Calculated properties

| Crystal | Space group | Theory | Result |
|---|---|---|---|
| NiAs-type scandium monotelluride | - | PBEsol with the coupling to phonons | electronic heat capacity coefficient γel 5.17 mJ/(mol K²) |
| BrCa2H2 | #164 | r²SCAN+rVV10 | calculated E_gap 0.0 eV |